crystal & space group & system & method & remark & result \\
\hline
Nb5W2Mo5 & C2/m & neutral Mo vacancy (next to 2 Mo and 6 Nb), 36-atom cell & hybrid DFT (HSE06) & - & density of states within about 0.4 eV of the Fermi level 0.551 states/eV per atom \\
Mn3FeCoPd2Ni & C2/m & - & DFT-PBEsol & - & density of states within about 0.4 eV of the Fermi level 0.830 states/eV per atom; spin polarisation near the Fermi level -47.30 %; shear modulus (Hill average) 51.90 GPa; Young's modulus (Hill average) 141.2 GPa; largest spin moment on one atom 3.625 μB; Poisson's ratio (Hill average) 0.361 \\
monoclinic Pt$_{4}$SSe$_{4}$Te$_{3}$ & Cm & - & rev-vdW-DF2 & - & density of states within about 0.4 eV of the Fermi level 0.288 states/eV per atom \\
Ba4CuZn & P4/mmm & (101) surface, 11.5 Å film & hybrid DFT (HSE06) & doubtful: it includes the strain energy of another functional's geometry & surface energy 0.4 J/m2 \\
tetragonal Pd$_{4}$Cu$_{3}$As & I4/mmm & point defect P$_{As}$, 1 out of 4 & N12 & doubtful: it includes the strain energy of another functional's geometry & substitution energy -0.1 eV \\
Zr$_{2}$MoCu & - & (110) film, approximately 7 Å thick & vdW-DF3-opt2 & - & density of states within about 0.2 eV of the Fermi level 1.097 states/eV per atom \\
tetragonal PtNi$_{4}$Cu$_{4}$ & I4/mmm & - & DFT (r2SCAN) & doubtful: a missing or small moment may come from starting with too little spin, or none & energy of formation 0.0 eV/atom \\
monoclinic Ta$_{5}$Pt & C2/m & (100) slab, film 4.8 angstroms in thickness & DFT (r2SCAN) & - & surface energy 3.5 J/m2 \\
B19 TiAu & Pmma & (100) surface, 4.6 Å film & EAM (force field) & - & surface energy 1.0 J/m2 \\
triclinic Cd$_{2}$ZnTe$_{3}$ & P1 & neutral point defect V$_{Zn}$, calculated in a cell of 36 atoms & hybrid DFT (HSE06) & - & calculated widest gap near the Fermi level 1.623 eV; calculated gap between filled and empty levels 0.000 eV \\
orthorhombic HfPt$_{2}$Cu & Pmmn & (100) slab, film 9.1 angstroms in thickness & DFT (LDA) & doubtful: it includes the strain energy of another functional's geometry & surface energy 2.4 J/m2 \\
tetragonal TaNb$_{3}$Ni$_{4}$ & I4mm & - & DFT (r2SCAN) & - & volume 14 Å³/atom \\
tetragonal RuAl$_{2}$ & I4/mmm & vanadium-for-aluminum substitution, 1 out of 18 & DFT-PBEsol & - & substitution energy 1.5 eV \\
trigonal Nb$_{4}$Al$_{2}$CN & P$\bar{3}$m1 & point defect Ti$_{Nb}$ (next to 3 C), 1 out of 16 & DFT (r2SCAN) & - & lattice constant a 3.037 Å; lattice constant c 14.19 Å; mean distance from the doped site to its 3 nearest neighbours 2.116 Å; change in volume per atom -0.472 % \\
monoclinic Mo$_{3}$IrPt$_{2}$ & P2/m & (001) slab, film 13.3 angstroms in thickness & DFT (r2SCAN) & - & density of states within about 0.2 eV of the Fermi level 0.682 states/eV per atom \\
orthorhombic SrMgSn & Pnma & (100) slab, film 16.2 angstroms in thickness & DFT (r2SCAN) & - & electron affinity 4.2 eV \\
AgAuCdO4 & P-1 & - & WC & - & calculated band gap 0.9 eV \\
tetragonal AgCd$_{2}$AlS$_{4}$ & I$\bar{4}$2m & - & DFT (r2SCAN) & - & hole mass (harmonic mean over directions) 1.337 m_e \\
Na2CdSTe & P3m1 & (11-20) surface, 6.8 Å film & hybrid DFT (HSE06) & - & electron affinity 2.8 eV \\
hexagonal YbZnSn & P6$_{3}$mc & - & optB86b-vdW & doubtful: it includes the strain energy of another functional's geometry & energy of formation -0.7 eV/atom \\
CdInSbSe & - & (11-20) film, ≈9-Å-thick layer with the outermost Sb substituted by As, indices in the ordered crystal's lattice basis & mTASK & - & electron affinity 3.3 eV \\
monoclinic Mn$_{2}$TiS$_{4}$ & C2/m & (110) slab, film 9.4 angstroms in thickness & DFT (r2SCAN) & doubtful & work function 5.0 eV \\
monoclinic RuAsSe & P2$_{1}$/c & (110) slab, film 8.2 angstroms in thickness & hybrid DFT (HSE06) & - & calculated band gap 0.7 eV \\
monoclinic Cu$_{2}$ZnSiSe$_{3}$Te & Cm & neutral point defect Zn$_{Si}$, calculated in a cell of 32 atoms & DFT (r2SCAN) & - & mean outward shift of the defect site's first shell of neighbours 0.093 Å; largest shift of a host atom 0.144 Å \\